- Ba2Zn2PAsO (Cm), (010) face, film thickness 10.1 Å: HSE06 calculated direct gap Eg,dir 1.664 eV
- CoNi3Cu2Al6 (Amm2), neutral Ni vacancy (site 3 of 3), 24-atom cell, from the pure elements: MACE-MPA-0 (machine-learned potential) formation energy 1.10 eV
- Ag2CO3 (P21/m), Te substituting for Ag, 1 in 12: optB88-vdW (remark: doubtful: it includes the strain energy of another functional's geometry) substitutional energy 0.51 eV
- cesium actinium sulfide (CsAcS2) (R3m): r²SCAN calculated bandgap 3.25 eV